DFT results

| Formula | Space group | Case | Theory | Remark | Result |
|---|---|---|---|---|---|
| Mn3FeAl4 | P4/mmm | - | PBEsol+DMFT | - | largest lasting moment of a d shell in the paramagnet 2.097 μB; largest instantaneous moment of a d shell 2.648 μB |
| (010) Tb2Fe2CSi2 surface | C2/m, no. 12 | 3.9 Å thick film | PBEsol+DMFT | - | largest lasting moment of a d shell in the paramagnet 0.455 μB; largest instantaneous moment of a d shell 1.788 μB; mass enhancement of the quasiparticles 1.332 |
| Ta3Mo3CN3 | P4mm, no. 99 | point defect W_Mo (next to 2 N), site fraction 1/12 | PBEsol+DMFT | - | largest lasting moment of a d shell in the paramagnet 0.156 μB; largest instantaneous moment of a d shell 1.735 μB |
| B2 zirconium cobalt | Pm-3m, no. 221 | - | PBEsol+DMFT | not the ground state | largest lasting moment of a d shell in the paramagnet 0.582 μB; largest instantaneous moment of a d shell 1.528 μB |
| Fe13Co3 | P4/mmm, no. 123 | - | PBEsol+DMFT | - | largest lasting moment of a d shell in the paramagnet 2.105 μB; largest instantaneous moment of a d shell 2.507 μB |
| Co2Al3 | P-3m1, no. 164 | - | PBEsol+DMFT | - | largest lasting moment of a d shell in the paramagnet 0.182 μB; largest instantaneous moment of a d shell 1.332 μB; mass enhancement of the quasiparticles 1.337 |
| Fe3Ni | P2/m, no. 10 | - | PBEsol+DMFT | - | largest lasting moment of a d shell in the paramagnet 2.045 μB; largest instantaneous moment of a d shell 2.488 μB |
| (110) Co4PtNi4 surface | I4/mmm, no. 139 | 5.3 Å thick film | PBEsol+DMFT | - | largest lasting moment of a d shell in the paramagnet 1.766 μB; largest instantaneous moment of a d shell 1.927 μB |
| FePd2Au | P4/mmm, no. 123 | point defect Al_Fe, site fraction 1/8 | PBEsol+DMFT | - | largest lasting moment of a d shell in the paramagnet 2.868 μB; largest instantaneous moment of a d shell 2.995 μB |
| La3CrAlS7 | P6_3, no. 173 | point defect As_S (site 1 of 3), site fraction 1/14 | PBEsol+DMFT | - | largest lasting moment of a d shell in the paramagnet 3.712 μB; largest instantaneous moment of a d shell 3.860 μB |
| Sc3Pd2Al3Si | P31m | Au substituting for Pd, 1 in 12 | PBEsol+DMFT | - | largest lasting moment of a d shell in the paramagnet 0.019 μB; largest instantaneous moment of a d shell 0.749 μB |
| Ir2Co2NiAl5 | P2/m | (110) surface, 5.3 Å film | PBEsol+DMFT | - | largest lasting moment of a d shell in the paramagnet 0.537 μB; largest instantaneous moment of a d shell 1.436 μB; mass enhancement of the quasiparticles 1.495 |